formula	space group	case	method	remark	E_surf [J/m²]	lab value
hcp Fe(0001) slab	P63/mmc	7.7 Å film	PET-MAD-S 1.6 (machine-learned potential)	-	3.15	Fe (Im-3m): mean surface energy 2.1 J/m² (generally measured just below the melting point)
ScNbO4(001) slab	I41/a	8.0 Å film	DFT-r2SCAN	doubtful: it includes the strain energy of another functional's geometry	0.91	-